| formula | case | functional | mean Z* of Ce [e] | mean Z* of Hf [e] | mean Z* of O [e] |
|---|---|---|---|---|---|
| m-phase HfO2 (P21/c) with a cerium content of 6.25% of all cations | clamped to the polar phase's (111) plane at +3% biaxial strain, in its own lowest orientation, one quasi-random Hf30Ce2O64 cell | r2SCAN+rVV10 | 5.53 | 5.18 | -2.60 |